First-principles data

a-InGaZnO4, O atom (of a hydroxyl; neighbours Zn at 2.08 Å (which has 4 O), Ga at 2.13 Å (5 O), In at 2.18 Å (5 O); H at 0.974 Å; 0.97 Å from the defect) at interstitial H (charge +1; as a hydroxyl; nearest metals Zn at 2.5 Å, Ga at 2.5 Å, In at 2.6 Å, In at 3.4 Å and In at 3.4 Å), 1 eV broadening, energy scale calibrated to ZnO's measured peak by LAK with a full core hole on r2SCAN geometries (remark: not checked against measurements; a learned potential made the glass) → absolute height of the 1st of 2 peaks in the oxygen K-edge absorption spectrum 1.52 Mb, oxygen K-edge photoabsorption cross section at peak 2 of 2 0.93 Mb